Computed values

When the (110) surface of ordered W₁.₅Mo₀.₅Cr (#123) (4.3 Å film) is calculated with HSE12+SOC, the vacuum work function is 4.83 eV. When a Co-for-Fe substitution (Co_Fe) in LiMgFeO₃ (#5) (1 in 8) is calculated with HSE06 hybrid DFT, the calculated HOMO-LUMO gap is 2.718 eV, the total magnetization of the cell is 1 μ_B and the maximum spin magnetic moment on a single atom is 4.142 μ_B. When AgCu₂Al₂ (#127) is calculated with PET-MAD-S 1.6 (machine-learned potential), the lowest optical-branch frequency at the BZ center (negative for an imaginary mode) is 47.52 cm^-1. We ran DFT (PBEsol) on ordered ScRu₂Ga₀.₅Al₀.₅ (#123) and found that its volume is 14.6 Å^3/atom.